Simulation summary

| Crystal | System | Theory | Remark | Initial-state adsorption energy ΔE_ads (negative if energetically favourable) [eV] | Reaction energy from separated reactants to separated products [eV] | E_rxn at the preferred site among those considered (non-interacting reactants to non-interacting products) [eV] | Reaction energy ΔEr before product desorption, referenced to the separated reactants [eV] | E_des of the gas-phase product [eV] |
|---|---|---|---|---|---|---|---|---|
| α-cristobalite SiO₂(101) with a single-silanol density of 4.9 nm⁻² | reaction O-Nb(OEt)4* + H2O → O-Nb(OH)(OEt)3* + EtOH (co-reactant's ligand exchange; following O-H* + Nb(OEt)5 → O-Nb(OEt)4* + EtOH; the grafted Nb is bonded to one O and one OH of the surface), 1.63 nm² cell | RPBE//r²SCAN+rVV10 | not checked against measurements | -0.33 | -0.07 | -0.27 | -0.44 | 0.37 |